## CH3N(CH2)NH2* → CH3NCH2* + NH2* on Mo(110)
optB88-vdW//rev-vdW-DF2 results
remark: not checked against measurements
reaction energy (each species adsorbed separately): -2.37 eV

## CNH(a) → CN(a) + H(a) on the Al-terminated (001) face of θ-CuAl2
RPBE//rev-vdW-DF2 results
remark: not checked against measurements; the surface itself rearranges
reaction energy (each species adsorbed separately): 0.00 eV

## reaction CO2* → CO* + O* on Si-terminated CoSi2(111) precovered with 3.6 CO per nm², slab area 1.12 × 10⁻¹⁴ cm² per cell
RPBE//rev-vdW-DF2 results
remark: not checked against measurements
reaction energy (each species adsorbed separately): 0.36 eV

## the reaction CH3C(CH)C(CH2)CH2* + O* → CH3C(C)C(CH2)CH2* + OH* on Ru(10-15)
optB88-vdW//rev-vdW-DF2 results
remark: not checked against measurements
reaction energy (each species adsorbed separately): -0.23 eV

## elementary step SiH3OH* + * → SiH2OH* + H* on W(110)
r2SCAN+rVV10//rev-vdW-DF2 results
remark: not checked against measurements
reaction energy (each species adsorbed separately): -0.40 eV

## amorphous SiO2 with 4.1 OH per nm², reaction O-[C3H9Si]* + Ru(EtCp)2 → O-Ru(EtCp)* + [C3H9Si]EtCp (Ru(EtCp)2 = bis(ethylcyclopentadienyl)ruthenium) at a full inhibitor layer of (diethylamino)trimethylsilane (bound by SiMe3(NEt2) + H* → SiC3H9* + C4H11N; 2.8 per nm²), less one molecule per cell,, 1.45 nm² cell
r2SCAN+rVV10 results
remark: not checked against measurements; one patch of a glass that a learned potential made; the slab has a lower form
reaction energy (from the separated reactants to the adsorbed products): 2.68 eV
reaction energy (from the separated reactants to the separated products): 3.60 eV

## the reaction SiCl2F* → SiClF* + Cl* on Si-terminated tetragonal MoSi2(112)
optB88-vdW//rev-vdW-DF2 results
remark: not checked against measurements
reaction energy (each species adsorbed separately): -0.18 eV

## elementary step CH3NH* + * → CH2NH* + H* on RuAl(100) with Al termination
rev-vdW-DF2 results
remark: not checked against measurements
reaction energy (each species adsorbed separately): 0.62 eV

## the reaction NH2* + O* → NH* + OH* on Ni-terminated δ-Ni2Si(100) (axes b < a < c)
r2SCAN+rVV10//rev-vdW-DF2 results
remark: not checked against measurements
reaction energy (each species adsorbed separately): 0.55 eV

## *CHNH → *CH + *NH on the Al-terminated (110) facet of Al3Ti
optB88-vdW//rev-vdW-DF2 results
remark: not checked against measurements
reaction energy (each species adsorbed separately): -1.18 eV

## the reaction SiH2Cl* → SiHCl* + H* on Rh(211)
optB88-vdW//rev-vdW-DF2 results
remark: not checked against measurements; a bond is so stretched that an adsorbate may be little more than its pieces
reaction energy (each species adsorbed separately): -0.34 eV

## hydroxylated m-HfO2(-111) (2.3 terminal OH/nm², 2.3 bridging OH/nm², 2.3 H2O/nm²), etch step *Hf + *OH + HCl(g) → *Hf-Cl + H2O(g) (HCl turning OH into H2O), periodic surface cell, 1.31 nm² in area
RPBE//r2SCAN+rVV10 results
remark: not checked against measurements
reaction energy (from the separated reactants to the separated products): -0.47 eV
reaction energy (from the separated reactants to the adsorbed products, before desorption): -0.83 eV
desorption energy of the gaseous product: 0.36 eV

## bare Cu(111), reaction SiMe3(NEt2) → C7H18NSi* + H* (by C-H scission; SiMe3(NEt2) = (diethylamino)trimethylsilane), 0.88 nm² cell
RPBE//r2SCAN+rVV10 results
remark: not checked against measurements
reaction energy (from the separated reactants to the adsorbed products): 1.38 eV

## Langmuir–Hinshelwood reaction between Al(N(CH3)2)3* and RhCl(CO)2* yielding Al(N(CH3)2)3Cl* and Rh(CO)2* on the Al/Rh-terminated RhAl(110) slab
r2SCAN+rVV10//rev-vdW-DF2 results
remark: this method puts whole depositions too far uphill
reaction energy (each species adsorbed separately): -0.65 eV

## reaction SiH4* + Br* → SiH3* + HBr* on Si-terminated C54-TiSi2(111) precovered with 8.8 Br per nm², slab area 1.36 × 10⁻¹⁴ cm² per cell
RPBE//rev-vdW-DF2 results
remark: not checked against measurements; the surface itself rearranges; the layer rearranges into a lower form than its reference; an adsorbed state may be short-lived; the layer has a lower arrangement that the search missed; the search may have missed a lower arrangement of the layer; may include a further rebuilding of the surface; the layer is metastable
reaction energy (each species adsorbed separately): 1.13 eV

## amorphous Al2SiO5, reaction Si-O + NH3 → Si-NH2 + H-O of one molecule with one Si-O bond, at one 1.61 Å bond picked as typical, with the attacked Si bonded to 4 O, and the leaving O to 1 Si and 1 Al at an angle of 150° to the bond
PBE0-D3(BJ) on r2SCAN+rVV10 geometries results
remark: the same calculation in r2SCAN+rVV10 missed its lab check on reaction energies; a learned potential made the glass; other bonds change too; the search is unsure in glasses with a metal; the attacked bond doesn't fully break
reaction energy (from the free gas and the empty glass, negative if favourable): 1.44 eV

## a-Al2O3 with a surface OH coverage of 7.2 per nm², reaction SiH3Cl → SiH3* + Cl*, 1.11 nm² of surface per supercell
rev-vdW-DF2//r2SCAN+rVV10 results
remark: not checked against measurements; a product has no bond to the surface, and might desorb; one patch of a glass that a learned potential made; the slab has a lower form
reaction energy (from the separated reactants to the adsorbed products, with the surface annealed): -0.94 eV

## the reaction Mo(NH3)I* → Mo(NH2)(HI)* on Mo/N-terminated β-Mo2N(001)
r2SCAN+rVV10//rev-vdW-DF2 results
remark: this method puts whole depositions too far uphill
reaction energy (each species adsorbed separately): 1.59 eV

## organosilicate glass (SiCOH) with two methyl groups to three Si (modelled as Si27C18O45H54), reaction Si-O + CH3OH → Si-OCH3 + H-O of one molecule with one Si-O bond, at one 1.63 Å bond picked for a low transition state, with the attacked Si bonded to 4 O, and the leaving O to 2 Si at an angle of 134° to the bond
r2SCAN+rVV10 results
remark: this method missed its lab check on reaction energies; the glass is a bond-switching model
reaction energy (from the free gas and the empty glass, negative if favourable): -0.49 eV

## clean Si(001)-2×1, strained by −3.0% in its plane, reaction In (adatom) + Si (top layer) → In (top layer) + Si (adatom) (an adatom's exchange into the top layer), 2.22 nm² cell
rev-vdW-DF2//r2SCAN+rVV10 results
remark: not checked against measurements; its electronic state is in doubt
reaction energy (to the product, at the best site found): 0.93 eV

## ring scission of cyclo[CCCHCHCH]* giving the open chain CCHCHCHC* on Si-terminated NiSi2(111)
RPBE//rev-vdW-DF2 results
remark: not checked against measurements; the surface itself rearranges
reaction energy (each species adsorbed separately): 1.23 eV

## the reaction SiI* + H* → HI* + Si* on Si-terminated TiSi(210) (axes b < c < a)
optB88-vdW//rev-vdW-DF2 results
remark: not checked against measurements
reaction energy (each species adsorbed separately): 0.94 eV

## reaction Al(EtCp)I2* → AlI2* + (EtCp)* on Al/Co-terminated CoAl(110)
rev-vdW-DF2 results
remark: this method puts whole depositions too far uphill; a bond is so stretched that an adsorbate may be little more than its pieces
reaction energy (each species adsorbed separately): 0.18 eV

## elementary step CH3C(CH3)OH* + * → CH3C(CH2)OH* + H* on Ni(111)
RPBE//rev-vdW-DF2 results
remark: not checked against measurements
reaction energy (each species adsorbed separately): -0.24 eV

## the reaction HCN* → CH* + N* on Si-terminated Mo3Si(110)
r2SCAN+rVV10//rev-vdW-DF2 results
remark: not checked against measurements
reaction energy (each species adsorbed separately): 0.15 eV

## formation of SiH3SiH2SiH2* and HF* from Si3H8* and F* on the Si-terminated (011) facet of PtSi (unit cell with b < a < c)
optB88-vdW//rev-vdW-DF2 results
remark: not checked against measurements
reaction energy (each species adsorbed separately): 0.92 eV

## elementary step CH2CHCH2O* + * → CH2CHCH2* + O* on Co(0001)
RPBE//rev-vdW-DF2 results
remark: not checked against measurements
reaction energy (each species adsorbed separately): -0.70 eV

## Si(111) surface with each topmost Si atom bonded to one H atom, etch step (*Si)SiH3 + H(g) → *Si• + SiH4(g) (H• breaking the last Si-Si back bond), simulation box with 1.15 nm² in-plane area
HSE06-D3(BJ)//r2SCAN+rVV10 results
remark: not checked against measurements
reaction energy (from the separated reactants to the separated products): -0.79 eV
reaction energy (from the separated reactants to the adsorbed products, before desorption): -1.08 eV
desorption energy of the gaseous product: 0.29 eV

## a-TiO2 with a surface OH coverage of 4.1 per nm², reaction [C4H9S]* + TiCl4 → Cl* + [C4H9S]TiCl3 at a full inhibitor layer of butanethiol (bound by BuSH + OH* → C4H9S* + H2O; 2.7 per nm²), 1.46 nm² of surface per supercell
rev-vdW-DF2//r2SCAN+rVV10 results
remark: not checked against measurements; one patch of a glass that a learned potential made
reaction energy (from the separated reactants to the separated products): 0.26 eV

## the reaction AlH(CH3)2I* → AlH(CH3)2* + I* on Al-terminated Al3Ta(110)
optB88-vdW//rev-vdW-DF2 results
remark: this method puts whole depositions too far uphill
reaction energy (each species adsorbed separately): -0.23 eV

## Langmuir–Hinshelwood step TiHF3* + H* → TiF3* + H2* on the Al-terminated (110) face of γ-TiAl
rev-vdW-DF2 results
remark: this method puts whole depositions too far uphill
reaction energy (each species adsorbed separately): 1.17 eV

## AlN(0001) surface terminated by NH2 on three quarters of the top Al and by NH3 on the remaining quarter, reaction N-H* + Hf(NMe2)4 → N-Hf(NMe2)3* + HNMe2 (Hf(NMe2)4 = tetrakis(dimethylamido)hafnium), 1.00 nm² of surface per supercell
r2SCAN+rVV10 results
remark: not checked against measurements; includes a surface proton's move; the gaseous product is hardly bound there; the polar slab has an unscreened field
reaction energy (from the separated reactants to the adsorbed products): -0.15 eV